We ran r2SCAN ΔSCF on r2SCAN+rVV10 geometries on a surface Mo atom (bonded to 10 Mo, and to 2 C of the adsorbate; 0.1 Å above the adsorbate-free surface's top heavy atom; one of 3 alike) beside the adsorbed product of the step CoCp2 → Co(C5H5)* + C5H5* on pristine molybdenum (110) substrate (adsorbed at a surface density of 0.89 × 10¹⁴ per cm²) (remark: its lab check passed, but had no case like this; the product may have lower forms) and found that its core-level Mo 3d5/2 binding energy (from the Fermi level, calibrated to one measured line) is 227.83 eV, its core-level Mo 3d5/2 binding-energy shift (relative to the substrate's own line) is -0.06 eV, its initial-state part of the Mo 3d5/2 shift (relative to the substrate's own line) is 0.06 eV and its final-state (screening) part of the Mo 3d5/2 shift (relative to the substrate's own line) is -0.12 eV.